{"formula": "reaction HCl* → Cl* + H* on Si-terminated MnP-type RhSi(011) (axes b < a < c) precovered with 15.2 F per nm²", "case": "1.58 nm² cell", "xc": "r2SCAN+rVV10//rev-vdW-DF2", "remark": "the same calculation in rev-vdW-DF2 missed its lab check on clean surfaces' barriers; the surface itself rearranges; the layer rearranges into a lower form than its reference; an adsorbed state may be short-lived; the layer has a lower arrangement that the search missed; may include a further rebuilding of the surface; the layer is metastable; only an estimate, as no saddle converged; a reactant or product has no intact minimum", "activation energy of the reverse reaction from the separately adsorbed products [eV]": 0.70}
{"formula": "reactant complex of the gas-phase protolysis WH2Cp2 + CH3C(O)OH → WH(CH3C(O)O)Cp2 + H2", "case": "singlet", "xc": "ωB97X-D3(BJ)", "interatomic distance for the H-H bond made in the reaction [Å]": 1.79, "Mayer bond index for the H-H bond formed by the reaction": 0.00}
{"formula": "clean (100) surface of TiN", "case": "C atom (bonded to 3 H and Si) of intact adsorbed SiMeCl3, coverage 0.86 per nm²", "xc": "RPBE ΔSCF on r2SCAN+rVV10 geometries", "remark": "not checked against measurements; at best metastable, as a reacted form is lower", "core-level C 1s binding-energy shift (relative to C bonded to 3 H and Si in gaseous SiMeCl3, after adding the adsorbate-free surface's work function) [eV]": -3.17}
{"formula": "amorphous indium-zinc oxide (1:3 In:Zn)", "case": "In atom (bonded to 5 O; 3.82 Å from the defect) at an O vacancy holding one H (charge +1; as H on metal; the missing O was bonded to 4 Zn; nearest metals Zn at 1.9 Å, Zn at 2.0 Å, Zn at 2.0 Å, Zn at 3.0 Å and Zn at 3.5 Å)", "xc": "LAK on r2SCAN geometries", "remark": "such values missed their lab check, which had only other elements; a learned potential made the glass; the sign means little, as η is near 1", "quadrupole coupling constant C_Q of ¹¹⁵In [MHz]": 295}
{"formula": "otherwise pristine GaP(110) surface", "case": "reaction SiH3* → SiH2* + H* (decomposition of an adsorbed fragment; the group's H moves to a surface Ga atom that is two bonds from its site, and its Si atom bonds to a surface P atom that is three or more bonds from its site) at two bonded surface atoms (Ga-SiH3 and P-H), 1.25 nm² cell", "xc": "rev-vdW-DF2//r2SCAN+rVV10", "remark": "not checked against measurements", "reaction energy [eV]": -0.07, "reaction energy (to the product, at the best site found) [eV]": -0.21}
{"formula": "amorphous HfO2 with 6.7 OH per nm²", "case": "recoil ejection of Hf(OH) from the surface, kick along the outward normal to the group Hf(OH) as a whole, which has 6 Hf-O bonds to the surface and whose Hf lies 2.22 Å below the highest atom, 1.19 nm² cell at 0 K", "xc": "DFT-r2SCAN", "remark": "a learned potential made the glass", "average Hf-O bond length to the surface before the kick [Å]": 2.18, "Hf-O bond distance internal to the group, pre-kick [Å]": 2.02, "O-H bond distance internal to the group, pre-kick [Å]": 0.96, "initial net Bader charge of the group [e]": 1.96, "net Bader charge of the kicked hafnium atom prior to recoil [e]": 2.65, "mean Bader charge on the bonded O neighbors before the kick [e]": -1.32}
{"formula": "amorphous indium-zinc oxide (1:2 In:Zn)", "case": "Zn atom (bonded to 4 O; 1.84 Å from the defect) at an O vacancy (charge +2; the missing O was bonded to 1 In and 3 Zn; nearest metals Zn at 1.8 Å, In at 2.5 Å, Zn at 2.5 Å, Zn at 2.6 Å and In at 3.3 Å)", "xc": "HSE06 on r2SCAN geometries", "remark": "such values missed their lab check; a learned potential made the glass; includes a lasting rearrangement of the glass", "QCC C_Q for Zn-67 [MHz]": 23.3}
{"formula": "amorphous indium-gallium oxide (2:1 In:Ga)", "case": "O atom (bonded to 3 In and 1 Ga; 3.90 Å from the defect) at interstitial H (charge -1; as H on metal; nearest metals In at 1.8 Å, In at 2.0 Å, In at 3.0 Å, In at 3.4 Å and Ga at 3.5 Å)", "xc": "DFT-r2SCAN", "remark": "such values missed their lab check; a learned potential made the glass; usually not the lowest form at this charge; includes a lasting rearrangement of the glass", "NQCC C_Q for ¹⁷O [MHz]": -3.18, "EFG asymmetry parameter η": 0.38}
{"formula": "gaseous NiO", "case": "name: nickel monoxide", "xc": "binary-encounter-Bethe (BEB) theory on G0W0 levels//ωB97X-D3(BJ)", "remark": "not checked against measurements", "peak electron-impact total ionization cross section (TICS) [Å²]": 5.96, "incident electron energy at maximum ionization cross section [eV]": 111}
{"formula": "dimerized silicon (100)-(2×1) with one Si–H bond per dimer atom", "case": "reaction Si-H* + SiH3(NiPr2) → Si-NiPr2* + SiH4 (ligand's swap with surface hydrogen), 1.18 nm² cell", "xc": "r2SCAN+rVV10", "remark": "its k-points omit Γ, so the gap may be too wide", "lowest unoccupied eigenvalue of the final-state slab (E_vac = 0, any gas-phase product removed) [eV]": -3.06}
{"formula": "neutral loss of OH on electron ionization of gaseous TaCl₄(OH) (products: TaCl₄⁺ + OH + 2 e⁻)", "xc": "CCSD(T)//ωB97X-D3(BJ)", "remark": "not checked against measurements", "thermodynamic energy threshold E_thr at 0 K [eV]": 11.52}
{"formula": "a parallel bilayer of MoSi2N4 sliding from AbBcBbA BcCaCcB to AbBcBbA CaAbAaC stacking", "case": "at -2% biaxial strain, sites lettered from the bottom, anions in capitals", "xc": "DFT (LDA)", "remark": "not checked against measurements", "monolayer 2D elastic constant C11 [N/m]": 626.4, "monolayer 2D elastic constant C12 [N/m]": 206.5}
{"formula": "gaseous WF2(NH2)", "case": "name: amidodifluorotungsten", "xc": "binary-encounter-Bethe (BEB) theory on G0W0 levels//ωB97X-D3(BJ)", "remark": "not checked against measurements; a ground state's spin is unsure", "total cross section for ionization by electron impact at 8 eV [Å²]": 0.107, "total cross section for ionization by electron impact at 10 eV [Å²]": 0.773, "total cross section for ionization by electron impact at 12 eV [Å²]": 1.45, "total cross section for ionization by electron impact at 15 eV [Å²]": 2.44, "total cross section for ionization by electron impact at 20 eV [Å²]": 4.46, "total cross section for ionization by electron impact at 30 eV [Å²]": 7.44}
{"formula": "clean (-111) face of ZrO₂ in the monoclinic phase", "case": "surface Zr atom (bonded to 6 O, and to O of the adsorbate; 1.4 Å below the adsorbate-free surface's top heavy atom; one of 2 alike) beside reacted dicobalt hexacarbonyl tert-butylacetylene (rearranged), coverage 0.75 per nm²", "xc": "HSE06 ΔSCF on r2SCAN+rVV10 geometries", "remark": "its lab check passed, but had no case like this; other products may be lower; less sure for a transition metal in a compound", "Zr 3d5/2 CLS relative to the substrate component [eV]": 0.11}
{"formula": "bilayer of ZrSSe (S-Zr-Se from the bottom) in AbC AbC stacking", "case": "sites lettered from the bottom, anions in capitals", "xc": "DFT (LDA)", "remark": "not checked against measurements", "interlayer separation measured between the facing planes of atoms [Å]": 2.792, "electrostatic potential jump from the vacuum below to the vacuum above [mV]": -95.4, "interlayer C-mode frequency (rigid-layer approximation) [cm^-1]": 20.9, "interlayer breathing mode frequency in the rigid-layer approximation [cm^-1]": 41.2}
{"formula": "Sn_4 cluster on 1L-MoSe₂", "case": "lowest flat-lying form", "xc": "r2SCAN+rVV10", "remark": "the flat form isn't level", "r_min(Sn-Sn) within the cluster [Å]": 2.81, "shortest bond length to surface Se [Å]": 2.89, "sum of the Bader charges of the cluster atoms [e]": 0.21, "total Hirshfeld spin moment of the cluster [μB]": 0.0, "adhesion energy from a single-point free-cluster reference at the supported geometry (positive if bound) [eV]": 0.98}
{"formula": "α-cristobalite SiO2(101) with 4.9 single silanols per nm²", "case": "reaction Sn-O-H* + AlMe3 → Sn-O-AlMe2* + CH4 (next cycle's ligand exchange; following O-H* + SnCl4 → O-SnCl3* + HCl and then O-SnCl3* + H2O → O-SnCl2(OH)* + HCl and then O-SnCl2(OH)* + H2O → O-SnCl(OH)2* + HCl and then O-SnCl(OH)2* + H2O → O-Sn(OH)3* + HCl; the grafted Sn is bonded to one O and one OH of the surface), 1.63 nm² cell", "xc": "HSE06-D3(BJ)//r2SCAN+rVV10", "remark": "the starting surface has a lower form", "lowest unoccupied eigenvalue of the final-state slab (E_vac = 0, any gas-phase product removed) [eV]": -2.70}
{"formula": "HfZrO4", "sg": "Pc", "case": "N on O's site next to Ta on Hf's site, polar orthorhombic phase, Hf and Zr in alternate (001) planes, charge -1, spin 1/2, on the O site with 2 Hf and 2 Zr at a mean 2.19 Å, about C1 symmetry, nucleus: Hf with 7 O at 2.03 to 2.29 Å, 3.82 Å from the atom with the most spin", "xc": "r2SCAN on HSE06 geometries", "spin density integrated over the atom's Voronoi cell [electrons]": 0.003}
{"formula": "m-phase HfO₂(001) on an amorphous SiO₂ layer", "case": "O atom (bonded to 1 H at 0.96 Å and 2 Hf at 2.12 to 2.16 Å; bonded to the added H; 0.2 Å into the monoclinic HfO2 from the interface) at an O vacancy with added 2 H (charge +4; 0.1 Å into the amorphous SiO2 from the interface) in a stack", "xc": "r2SCAN ΔSCF on HSE06 geometries", "remark": "atoms' shifts narrowly missed their lab check; one small model of the interface; the passivant doesn't stay bonded at the defect", "O 1s core-level shift relative to the mean binding energy inside the defect-free monoclinic HfO₂ [eV]": 3.34}
{"formula": "gaseous CFBr", "case": "name: bromofluoromethylene", "xc": "G0W0@ωB97X-D3(BJ)//ωB97X-D3(BJ)", "remark": "not checked against measurements", "BE of occupied level 6 (levels counted from the highest, degeneracies grouped) [eV]": 22.4, "BE of occupied level 7 (levels counted from the highest, degeneracies grouped) [eV]": 25.9, "BE of occupied level 8 (levels counted from the highest, degeneracies grouped) [eV]": 40.3}
{"formula": "amorphous indium-zinc oxide (2:1 In:Zn)", "case": "In atom (bonded to 5 O; 3.99 Å from the defect) at an O vacancy (charge +2; the missing O was bonded to 3 In and 1 Zn; nearest metals In at 2.3 Å, In at 2.5 Å, In at 2.6 Å, In at 2.8 Å and Zn at 2.9 Å)", "xc": "DFT-r2SCAN", "remark": "such values missed their lab check, which had only other elements; a learned potential made the glass; includes a lasting rearrangement of the glass", "quadrupole coupling constant C_Q of ¹¹⁵In [MHz]": 220, "EFG asymmetry parameter η": 0.54}
{"formula": "CH₃CH₂OH* on Ir(111) at an EtCp precoverage of 1.9 nm⁻²", "case": "1.61 nm² cell", "xc": "rev-vdW-DF2", "remark": "this method missed its lab check on clean surfaces", "adsorption energy E_ads (negative = bound) [eV]": -0.68}
{"formula": "amorphous In-Ga-Zn oxide (In:Ga:Zn = 3:1:1)", "case": "In atom (bonded to 6 O; 3.44 Å from the defect) at an O vacancy holding one H (charge +1; as H on metal; the missing O was bonded to 1 In and 2 Ga; nearest metals Ga at 1.9 Å, Ga at 2.2 Å, In at 2.8 Å, In at 3.4 Å and In at 3.5 Å)", "xc": "DFT-r2SCAN", "remark": "such values missed their lab check, which had only other elements; a learned potential made the glass", "quadrupole coupling constant C_Q of ¹¹⁵In [MHz]": -296, "EFG asymmetry parameter η": 0.32}
{"formula": "O vacancy with added F near the interface of SiO₂ on Si₀.₅Ge₀.₅(001) strained to Si", "case": "0.3 Å into the Si0.5Ge0.5 from interface 1", "xc": "HISS", "remark": "one site in one model; shallow levels aren't counted", "most stable defect charge state with the Fermi energy at the valence-band maximum of Si₀.₅Ge₀.₅ [e]": 1, "stable defect charge state at EF = EC of Si₀.₅Ge₀.₅ [e]": -1}
{"formula": "interstitial-type In defect near the boundary of non-crystalline HfO₂ on non-crystalline InGaZn₄O₇", "case": "6.0 Å into the amorphous HfO2 from interface 1, bonded to 6 O at charge +3, bonded to 1 Hf + 3 O at charge +1", "xc": "DFT-r2SCAN", "remark": "one site in one model; one charge is only metastable; the same calculation in HSE06 missed its lab check", "Et − Ev (+3/+1), a-InGaZn₄O₇ [eV]": 2.79}
{"formula": "α-alumina", "sg": "R-3c, rhombohedral", "case": "Ru-for-Al substitution (RuAl), charge +1, spin 1, about C1 symmetry, nucleus: Ru with 6 O at 1.93 to 1.99 Å, part of the defect and with the most spin", "xc": "DD-PBE0 on HSE06 geometries", "remark": "not checked against measurements", "¹⁰¹Ru quadrupole coupling constant CQ [MHz]": 249}
{"formula": "clean (10-10) surface of AlN", "case": "O atom (bonded to C, and to Al of the surface; O-C 1.30 Å, O-surface Al 1.90 Å) of intact adsorbed CoCp(CO)2, coverage 1.08 per nm²", "xc": "PBEsol ΔSCF on r2SCAN+rVV10 geometries", "remark": "not checked against measurements", "core-level O 1s binding-energy shift (relative to O bonded to C in gaseous CoCp(CO)2) [eV]": -1.94}
{"formula": "cubic indium oxide", "case": "Sn–Mg defect pair (SnIn–MgIn), charge +1, spin 1/2, on the In site with 6 O at a mean 2.18 Å and the In site with 6 O at a mean 2.19 Å, about C1 symmetry, nucleus: O with 1 Mg at 2.09 Å and 3 In at 2.20 to 2.25 Å, 2.55 Å from the atom with the most spin", "xc": "DD-PBE0 on HSE06 geometries", "isotropic ¹⁷O HFCC [MHz]": -28.1, "axial component of the ¹⁷O hyperfine tensor, (A∥ − A_iso)/2 [MHz]": -26.5, "CQ(¹⁷O) [MHz]": -2.00, "spin density integrated over the atom's Voronoi cell [electrons]": 0.158}
{"formula": "tungsten disilicide", "sg": "I4/mmm, tetragonal", "case": "H interstitial migration, no tunneling, in the fastest direction, within the (001) plane", "xc": "PBEsol + harmonic transition-state theory on rescaled r2SCAN geometries and vibrations", "remark": "not checked against measurements", "log10 diffusivity (m²/s, T = 100 °C)": -11.5, "log10 diffusivity (m²/s, T = 400 °C)": -9.1, "log10 diffusivity (m²/s, T = 800 °C)": -7.9, "activation energy for diffusion from the Arrhenius slope at 400 °C [eV]": 0.41, "base-10 logarithm of the Arrhenius prefactor for diffusion in m²/s at 400 °C": -6.0}
{"formula": "amorphous Ga-Zn oxide (Ga:Zn = 5:1)", "case": "O atom (bonded to 3 Ga; 3.99 Å from the defect) at an O vacancy (charge 0; the missing O was bonded to 3 Ga and 1 Zn; nearest metals Ga at 1.6 Å, Ga at 1.8 Å, Ga at 2.1 Å, Zn at 2.7 Å and Ga at 3.5 Å)", "xc": "HSE06 on r2SCAN geometries", "remark": "such values missed their lab check; a learned potential made the glass", "NQCC C_Q for ¹⁷O [MHz]": 4.65}
{"formula": "gaseous V(NtBu)I3", "case": "name: (tert-butylimido)triiodovanadium", "xc": "r2SCAN-D4//ωB97X-D3(BJ)", "remark": "not checked against measurements; the double hybrid and the other functionals disagree; probably a little low, as the bonds to iodine come out too short", "vertical EA [eV]": 2.22, "anion vertical electron detachment energy (VEDE) [eV]": 2.89}
{"formula": "amorphous Ga₂O₃", "case": "O atom (bonded to 3 Ga; 2.89 Å from the defect) at interstitial H (charge -1; as H on metal; nearest metals Ga at 1.5 Å, Ga at 2.6 Å, Ga at 2.6 Å, Ga at 2.7 Å and Ga at 3.4 Å)", "xc": "HSE06 on r2SCAN geometries", "remark": "such values missed their lab check; a learned potential made the glass; usually not the lowest form at this charge", "NQCC C_Q for ¹⁷O [MHz]": 5.94}